Simulation summary

| Compound | Symmetry | Functional | Remark | B0 [GPa] |
|---|---|---|---|---|
| MnAl | Pm-3m | r²SCAN | doubtful: the cell is unstable against strain in DFT | 99 |